First-principles data

r2SCAN with the coupling to phonons predicts that Y₈P₃S₄ [R3̄m] (spin-orbit: if heavy) has an electronic heat capacity coefficient calculated with r2SCAN, after any correction for spin-orbit interaction of 14.29 mJ/(mol K²).
r²SCAN predicts that the YHg₃(0001) surface [P6₃/mmc] has a work function φ of 3.86 eV.
r2SCAN's bands fitted to HSE06's (with spin-orbit coupling) gives copper(I) sulfide [P4₃2₁2] (temperature: 900, bands: hse06, carriers: electrons, doping: 19) a SOC-included HSE06 gap of the input bands of 1.46 eV.
r²SCAN gives Y₃NiGe₃ [C2/m] a magnetization M of 0.00 μB/atom.